Formula; Symmetry; System; Functional; Result
Ba1 Co2 Ge1; No. 194; -; r²SCAN; "density 6.281 g/cm³; mean distance to the nearest neighbour 2.570 Å; lattice constant a 4.180 Å; lattice constant c 11.46 Å; mean distance from the Co site to its 6 nearest neighbours 2.426 Å"
Rb2InH5; P4/mmm; on the lattice of K2InH5; HSE06; theoretical smallest direct gap 2.665 eV
ordered W0.5Mo0.5O3; No. 160; -0.5% (0001) biaxial strain; r²SCAN; volume 14 Å³/atom
Ga1 O7 Sc1 Zn4; No. 194; -; r²SCAN; energy of formation -2.2 eV/atom
orthorhombic tantalum(V) nitride; -; +0.5% (100) biaxial strain; CHGNet 0.3.0 (machine-learned potential); "energy relative to the unstrained cell 0.504 meV/atom; mean in-plane stress, positive in tension 1.230 GPa"
Ca2 Rh1; No. 62; -; PET-OMat-S (machine-learned potential); "shear modulus (Hill average) 16.97 GPa; Young's modulus (Hill average) 44.83 GPa; energy relative to the Fm-3m structure -72.70 meV/atom; Poisson's ratio (Hill average) 0.321; longitudinal speed of sound in a polycrystal 4.029 km/s; transverse speed of sound in a polycrystal 2.070 km/s"
PtAgRu6; P4/mmm; -; SevenNet-0 (machine-learned potential); volume 15 Å³/atom
Ca1 Fe1 Sn2; No. 63; -; PBEsol; "density of states within about 0.2 eV of the Fermi level 0.714 states/eV per atom; largest spin moment on one atom 1.623 μB"